Simulation summary

According to PBEsol + SOC + Landauer transport, Si segregated to the Σ3 (111)[1-10] symmetric tilt GB in body-centred cubic W (interstitial, 5.75 solute atoms per nm²) (remark: the same calculation in r2SCAN missed its lab check on pure metals' clean boundaries; the solute changed the boundary's structure; may not be converged) has a change in specific resistance relative to the clean grain boundary of 0.7 fΩ m², a resistance-area product of 2.14 fΩ m², an average probability of electron reflection of 62.9 % and a Landauer conductance per unit area of 0.2935 ×10¹⁵ S/m².